First-principles data

compound	system	method	remark	solute segregation energy E_segr from the film's mid-thickness (negative for favourable segregation) [eV per Al]
freestanding HfO2 membrane with (100) faces and 6 cation layers, derived from the polar oIII polymorph (Pca2_1)	polar axis c, 1×2 cell, bare, doped with 1 Al for Hf and 1 F for O per 51 Å² cell, dopants in the outermost cation layer	PBEsol on r2SCAN+rVV10 geometries	the same calculation in r2SCAN+rVV10 missed its lab check; the doped film is only metastable with the dopants in the middle; includes a rearrangement of a face with the dopants in the middle	-1.407